Computed values

At the DFT (LDA) level, CsCl-type CsAu (at p = 2 GPa) shows a mean electron effective mass of 0.21 m_e.
According to optB88-vdW, Rb5Cl3Br2 (Immm) has a mean electron effective mass of 0.39 m_e.
According to GLLB-SC, Hf3Si3N8 (Imm2) has a mean electron effective mass of 0.47 m_e.
At the RPBE level, MgGeN2 (P21/c) (ε_biax = -2% in the (010) plane) shows a mean electron effective mass of 0.24 m_e.
At the DFT-PBEsol level, a two-dimensional crystal of SnGeBi4Te8 (in-plane strain: +1.2%, biaxial) shows a mean electron effective mass of 0.10 m_e.
At the DFT (r2SCAN) level, spinel Si3N4 (ε_biax = +1.5% in the (001) plane) shows a mean electron effective mass of 0.38 m_e. Measurements on Si3N4 (amorphous) find an electron mass of 0.5 m_e (film, approximate value).
At the vdW-DF-cx level, GeSiO4 (P321) (at p = 9 GPa) shows a mean electron effective mass of 0.84 m_e.
At the DFT-PBEsol level, MgSn2O5 (Cmcm) (+1% uniaxial strain along [010]) shows a mean electron effective mass of 0.27 m_e.
At the r2SCAN+D3(BJ) level, LuAgSSe (I41md) shows a mean electron effective mass of 0.24 m_e.
At the DFT-PBEsol level, spinel Na2MoO4 (ε_[001] = +1%, uniaxial) (remark: doubtful) shows a mean electron effective mass of 4.49 m_e.
According to rev-vdW-DF2, CsPbFBr2 (P4/mmm) has a mean electron effective mass of 0.25 m_e.
According to DFT-PBE, Li3SiC2 (Imm2) has a mean electron effective mass of 0.86 m_e.
At the DFT-PBE level, Ba2MgTe3 (P-6) shows a mean electron effective mass of 0.33 m_e.
At the revTPSS level, beta-Mg3As2 (P-3m1) (-1% biaxial strain in the (10-10) plane) shows a mean electron effective mass of 0.31 m_e.
At the DFT-PBEsol level, Cd4SeTe3 (Pmm2) (-4.5% biaxial strain in the (100) plane, other dimensions held) shows a mean electron effective mass of 0.06 m_e.
According to DFT-PBEsol, W3MoO12 (P4/mmm) (-1% uniaxial strain along [001]) (remark: doubtful: the gap is so narrow that the bands may be inverted) has a mean electron effective mass of 0.21 m_e.
According to GFN1-xTB (tight binding), 33R-SiC (uniaxial [11-20] strain of +3%, laterally clamped) has a mean electron effective mass of 0.59 m_e. As measured, unstrained SiC (α, P63mc) has an electron mass of 0.6 m_e (averaged effective mass).
According to DFT (LDA), Al5PAs2Sb2 (R3m) has a mean electron effective mass of 0.35 m_e.
At the vdW-DF2 level, double perovskite MgLa2TiO6 (at p = 6 GPa) shows a mean electron effective mass of 2.15 m_e.
According to MS2, ScGaAlN3 (I4mm) (remark: doubtful) has a mean electron effective mass of 0.31 m_e.
According to DFT (r2SCAN), Sc2In3AlN6 (Pm) has a mean electron effective mass of 0.41 m_e.
According to DFT-PBEsol, Si2GeO6 (C2) (ε_biax = +1.5% in the (001) plane) has a mean electron effective mass of 0.53 m_e.
At the DFT-PBE level, HfGeO4 (Pmmm) shows a mean electron effective mass of 0.26 m_e.
According to DFT-PBE, HfZr3O8 (Amm2) (ε_biax = -3% in the (001) plane) has a mean electron effective mass of 0.93 m_e.
At the MS2 level, YScBN3 (C2/m) (remark: doubtful) shows a mean electron effective mass of 0.34 m_e.
According to PBE+D3(BJ), Sn3S2Se4 (Cm) has a mean electron effective mass of 0.29 m_e.
At the DFT (r2SCAN) level, KCu2BN2 (I4/mmm) shows a mean electron effective mass of 0.48 m_e.
At the DFT-PBEsol level, LiCaP (P-62m) (ε_biax = +2% in the (0001) plane) shows a mean electron effective mass of 0.36 m_e.
According to GLLB-SC, cubic KCdF3 has a mean electron effective mass of 0.53 m_e.
According to DFT (LDA), Cu4In3GaO8 (P2/m) (+1% uniaxial strain along [100]) (remark: doubtful: the gap is so narrow that the bands may be inverted) has a mean electron effective mass of 0.46 m_e.
According to DFT (r2SCAN), Ga3P2As (Imm2) (remark: doubtful) has a mean electron effective mass of 0.31 m_e.
At the vdW-DF-cx level, LaYAl2O6 (R32) shows a mean electron effective mass of 1.21 m_e.